Computed values

* Zn4Ru2Y3 (C2/m): r2SCAN elastic constant (C11) 121 GPa, elastic constant (C12) 77.1 GPa, elastic constant (C13) 61.0 GPa, elastic constant (C22) 156 GPa, elastic constant (C23) 55.5 GPa, elastic constant (C33) 149 GPa
* Fe7Sc3B2 (R-3m): r2SCAN elastic constant (C11) 262 GPa, elastic constant (C12) 86.6 GPa, elastic constant (C13) 84.2 GPa, elastic constant (C33) 281 GPa, elastic constant (C44) 87.9 GPa, elastic constant (C14) 8.2 GPa
* Sc8SiSe4S3 (R-3m): r2SCAN elastic constant (C11) 162 GPa, elastic constant (C12) 49.8 GPa, elastic constant (C13) 61.5 GPa, elastic constant (C33) 152 GPa, elastic constant (C44) 72.4 GPa, elastic constant (C14) -22.8 GPa
* Zn2CdSe3 (Cc): r2SCAN+rVV10 elastic constant (C44) 20.7 GPa, elastic constant (C55) 20.0 GPa, elastic constant (C66) 26.8 GPa, elastic constant (C15) 9.4 GPa, elastic constant (C25) -8.7 GPa, elastic constant (C35) 0.2 GPa
* Sc2Cu2Zn (Immm): r2SCAN elastic constant (C44) 18.0 GPa, elastic constant (C55) 34.0 GPa, elastic constant (C66) 75.4 GPa
* La6P5F (C2/m): r2SCAN+rVV10 elastic constant (C11) 126 GPa, elastic constant (C12) 38.9 GPa, elastic constant (C13) 50.7 GPa, elastic constant (C22) 127 GPa, elastic constant (C23) 51.1 GPa, elastic constant (C33) 115 GPa
* defect chalcopyrite In2HgTe4: r2SCAN+rVV10 elastic constant (C11) 40.3 GPa, elastic constant (C12) 21.9 GPa, elastic constant (C13) 23.7 GPa, elastic constant (C33) 41.5 GPa, elastic constant (C44) 21.2 GPa, elastic constant (C66) 20.8 GPa
* La5P4F (I4): r2SCAN+rVV10 elastic constant (C11) 139 GPa, elastic constant (C12) 32.4 GPa, elastic constant (C13) 18.9 GPa, elastic constant (C33) 162 GPa, elastic constant (C44) 28.2 GPa, elastic constant (C66) 40.7 GPa
* Al7Th2 (Pbam): r2SCAN elastic constant (C11) 181 GPa, elastic constant (C12) 34.0 GPa, elastic constant (C13) 51.2 GPa, elastic constant (C22) 169 GPa, elastic constant (C23) 53.2 GPa, elastic constant (C33) 180 GPa
* Al3Ni4Mg (R-3m): r2SCAN elastic constant (C11) 285 GPa, elastic constant (C12) 103 GPa, elastic constant (C13) 75.9 GPa, elastic constant (C33) 293 GPa, elastic constant (C44) 62.6 GPa, elastic constant (C14) -38.7 GPa
* C16H12NiO12 (P-1): r2SCAN+rVV10 elastic constant (C45) 5.7 GPa, elastic constant (C46) -8.3 GPa, elastic constant (C56) -12.7 GPa
* CaYCo4P4 (P4/mmm): r2SCAN elastic constant (C11) 294 GPa, elastic constant (C12) 56.2 GPa, elastic constant (C13) 75.3 GPa, elastic constant (C33) 188 GPa, elastic constant (C44) 115 GPa, elastic constant (C66) 101 GPa